Simulation summary

formula, case, theory, remark, ΔE‡ (from the adsorbed state) [eV], transition-state energy relative to the separated reactants [eV]
"SiOCH, modeled as methylated amorphous SiO2 with 2.8 Si-CH3 and 1.4 OH per nm²", "reaction MoF6 → MoF5* + F* (opening one of the surface's Si-O bonds), in-plane cell area 1.45 nm²", r2SCAN+rVV10, this method missed its lab check on barriers; one patch of a glass that a learned potential made; the slab may have a lower form, 0.89, 0.36